DFT results

With B3LYP-D4/C-PCM, we obtain for the first transition state in the aqueous cleavage of the Si-B bond of SiH2(OH)-BH3⁻ (a cluster model of boron-doped silicon) by water (helped by H3PO4) (3 further explicit waters, etchant at 1 mol/L, direct path with no adduct; at this point: H transfer) a length of the Si–B bond to the leaving group of 2.003 Å and an abs(ν_imag) of 501 cm⁻¹.